Computed values

## CoNiSi4 (I41/amd), (111) surface, no spin
r²SCAN results
surface energy: 1.70 J/m2

## ScInMoO6 (Pbcn), gap: HSE06, wavelength: 248, period: 100, width: 30, height: 150
r²SCAN with the gap of HSE06, with independent particles results
film's refractive index n at 248 nm: 2.75
film's extinction coefficient k at 248 nm: 1.48